Computed values

* Rb$_{2}$AuNbS$_{4}$ (space group Fddd, no. 70): r²SCAN+SOC spin-splitting energy ΔE (VB) 0.00 meV, valence-band linear Rashba/Dresselhaus spin-splitting coefficient 0.00 eV Å, energy separation of the spin-split conduction bands 0.00 meV, CB spin-splitting coefficient α 0.00 eV Å
* C$_{13}$H$_{18}$F$_{3}$NO$_{4}$ (space group P2$_{1}$, no. 4): r²SCAN+SOC spin-splitting energy ΔE (VB) 1 meV, energy separation of the spin-split conduction bands 0.00 meV
* C$_{16}$H$_{6}$O$_{8}$Zn$_{2}$ (space group C2/c, no. 15): r²SCAN+SOC spin-splitting energy ΔE (VB) 0.00 meV, valence-band linear Rashba/Dresselhaus spin-splitting coefficient 0.00 eV Å, energy separation of the spin-split conduction bands 0.00 meV, CB spin-splitting coefficient α 0.00 eV Å
* CdSeO4 (space group Pmn21): r²SCAN+SOC spin-splitting energy ΔE (VB) 0.00 meV, energy separation of the spin-split conduction bands 0.00 meV
* RbKCdSn (space group Amm2, no. 38): r²SCAN+SOC spin-splitting energy ΔE (VB) 0.00 meV, energy separation of the spin-split conduction bands 0.00 meV, CB spin-splitting coefficient α 0.16 eV Å
* C$_{8}$H$_{9}$NO$_{3}$ (space group P-1, no. 2): r²SCAN+SOC spin-splitting energy ΔE (VB) 0.00 meV, valence-band linear Rashba/Dresselhaus spin-splitting coefficient 0.00 eV Å, energy separation of the spin-split conduction bands 0.00 meV, CB spin-splitting coefficient α 0.00 eV Å
* MgSbS$_{2}$I (space group C2/m, no. 12): r²SCAN+SOC spin-splitting energy ΔE (VB) 0.00 meV, valence-band linear Rashba/Dresselhaus spin-splitting coefficient 0.00 eV Å, energy separation of the spin-split conduction bands 0.00 meV, CB spin-splitting coefficient α 0.00 eV Å
* Mg$_{2}$InPN$_{4}$ (space group Pmn2$_{1}$, no. 31): r²SCAN+SOC spin-splitting energy ΔE (VB) 0.00 meV, energy separation of the spin-split conduction bands 0.00 meV
* Zr$_{3}$O$_{3}$N$_{2}$ (space group Cmc2$_{1}$, no. 36): r²SCAN+SOC spin-splitting energy ΔE (VB) 5 meV, energy separation of the spin-split conduction bands 5 meV
* BaSn$_{3}$O$_{4}$ (space group P-62c, no. 190): r²SCAN+SOC spin-splitting energy ΔE (VB) 0.00 meV, energy separation of the spin-split conduction bands 0.00 meV
* Li$_{2}$P$_{2}$Se$_{6}$ (space group C2/m, no. 12): r²SCAN+SOC spin-splitting energy ΔE (VB) 0.00 meV, valence-band linear Rashba/Dresselhaus spin-splitting coefficient 0.00 eV Å, energy separation of the spin-split conduction bands 0.00 meV, CB spin-splitting coefficient α 0.00 eV Å
* Li$_{2}$Mo$_{3}$S$_{4}$ (space group P1, no. 1): r²SCAN+SOC spin-splitting energy ΔE (VB) 3 meV, energy separation of the spin-split conduction bands 1 meV
* AlGeF5 (space group Immm): r²SCAN+SOC spin-splitting energy ΔE (VB) 0.00 meV, valence-band linear Rashba/Dresselhaus spin-splitting coefficient 0.00 eV Å, energy separation of the spin-split conduction bands 0.00 meV, CB spin-splitting coefficient α 0.00 eV Å
* Hg$_{2}$PO$_{3}$F (space group Ibam, no. 72): r²SCAN+SOC spin-splitting energy ΔE (VB) 0.00 meV, valence-band linear Rashba/Dresselhaus spin-splitting coefficient 0.00 eV Å, energy separation of the spin-split conduction bands 0.00 meV, CB spin-splitting coefficient α 0.00 eV Å
* Rb3KO2 (space group C2/m): r²SCAN+SOC spin-splitting energy ΔE (VB) 0.00 meV, valence-band linear Rashba/Dresselhaus spin-splitting coefficient 0.00 eV Å, energy separation of the spin-split conduction bands 0.00 meV, CB spin-splitting coefficient α 0.00 eV Å
* NaSbTeSe (space group R3m, no. 160): r²SCAN+SOC spin-splitting energy ΔE (VB) 83 meV, energy separation of the spin-split conduction bands 18 meV, CB spin-splitting coefficient α 0.75 eV Å
* C14H6CrO6S (space group P-1): r²SCAN+SOC spin-splitting energy ΔE (VB) 0.00 meV, valence-band linear Rashba/Dresselhaus spin-splitting coefficient 0.00 eV Å, energy separation of the spin-split conduction bands 0.00 meV, CB spin-splitting coefficient α 0.00 eV Å
* (HBr)$_{2}$(Se$_{2}$Br$_{2}$) (space group P1, no. 1): r²SCAN+SOC spin-splitting energy ΔE (VB) 75 meV, energy separation of the spin-split conduction bands 63 meV
* Rb$_{2}$LiVO$_{4}$ (space group Cmc2$_{1}$, no. 36): r²SCAN+SOC spin-splitting energy ΔE (VB) 0.00 meV, energy separation of the spin-split conduction bands 0.00 meV
* NaAg2Bi3S6 (space group C2/m): r²SCAN+SOC spin-splitting energy ΔE (VB) 0.00 meV, valence-band linear Rashba/Dresselhaus spin-splitting coefficient 0.00 eV Å, energy separation of the spin-split conduction bands 0.00 meV, CB spin-splitting coefficient α 0.00 eV Å
* RuSeS (space group Pmn2$_{1}$, no. 31): r²SCAN+SOC spin-splitting energy ΔE (VB) 31 meV, energy separation of the spin-split conduction bands 0.00 meV, CB spin-splitting coefficient α 0.15 eV Å
* AgHg$_{2}$AlS$_{4}$ (space group I-42m, no. 121): r²SCAN+SOC spin-splitting energy ΔE (VB) 47 meV, energy separation of the spin-split conduction bands 0.00 meV, CB spin-splitting coefficient α 0.10 eV Å
* CuNb(PO4)2 (space group P21/m): r²SCAN+SOC spin-splitting energy ΔE (VB) 0.00 meV, valence-band linear Rashba/Dresselhaus spin-splitting coefficient 0.00 eV Å, energy separation of the spin-split conduction bands 0.00 meV, CB spin-splitting coefficient α 0.00 eV Å
* PbTi$_{2}$O$_{5}$ (space group Pmmn, no. 59): r²SCAN+SOC spin-splitting energy ΔE (VB) 0.00 meV, valence-band linear Rashba/Dresselhaus spin-splitting coefficient 0.00 eV Å, energy separation of the spin-split conduction bands 0.00 meV, CB spin-splitting coefficient α 0.00 eV Å